Simulation summary

* La12Mo11O36 in P-1, ion: Cu, by: interstitial, directions: 1: r2SCAN+U (on a learned potential's structures, which DFT didn't relax again where its forces were small, with any size correction from that potential's own relaxations) interstitial Cu migration barrier along the lowest-energy path 3.42 eV
* rhombohedral SrPbO3 in R-3, no. 148, ion: Cu, by: interstitial, directions: 1: r2SCAN (on a learned potential's structures, which DFT didn't relax again where its forces were small, with any size correction from that potential's own relaxations) interstitial Cu migration barrier along the lowest-energy path 1.11 eV